First-principles data

r2SCAN on HSE06 geometries gives interstitial Co in diamond cubic Si (space group Fd-3m) (charge +1, spin 1, about Td symmetry, nucleus: Si with 4 Si at 2.35 to 2.36 Å, 4.73 Å from the atom with the most spin, mean of 4 alike) (remark: the isotropic part lacks core polarization) an isotropic HFCC of ²⁹Si of 0.69 MHz and an anisotropic part b of the silicon-29 hyperfine interaction (where A∥ = a + 2b) of -0.15 MHz.